When ordered Ba0.75Sr2.25BiBr3 [#47] is calculated with r2SCAN, the ΔE_f is -1.97 eV atom⁻¹.